Calculated properties

Crystal  Space group  Case  Functional  Remark  Result
BaNb2O3(PO4)2  R-3m  hole transport  r²SCAN with spin–orbit coupling  -  Seebeck coefficient S at T = 900 K and doping concentration 1e+18 cm⁻³ 826 uV/K; Seebeck coefficient S at T = 900 K and doping concentration 1e+19 cm⁻³ 628 uV/K; Seebeck coefficient S at T = 900 K and doping concentration 1e+20 cm⁻³ 429 uV/K; Seebeck coefficient S at T = 900 K and doping concentration 1e+21 cm⁻³ 230 uV/K
Cs2S3  Cmc21  -  r²SCAN+rVV10  without LO-TO splitting  highest-frequency Γ mode without LO–TO splitting 465 cm⁻¹